{"compound": "cubic VTaMnGe", "space_group": "F4̄3m, cubic", "method": "r2SCAN meta-GGA", "remark": "doubtful: a missing or small moment may come from starting with too little spin, or none", "volume [Å3/atom]": 13.9}
{"compound": "monoclinic Mg₄ZnSeTe₄", "space_group": "Cm, monoclinic", "system": "(001)-plane biaxial strain: +0.75%", "method": "SevenNet-l3i5+D3(BJ) (machine-learned potential)", "volume [Å3/atom]": 30.7}